Calculated properties

At the MS0 level, the (1 0 0) facet of tetragonal MgZn₂Te₃ in I-4m2 (film 6.5 angstroms in thickness) shows an electron affinity (EA) of 3.39 eV.
At the LDA level, the (0 1 0) facet of orthorhombic V₄NiGa in Cmmm (film 12.4 angstroms in thickness) shows a work function φ of 5.53 eV.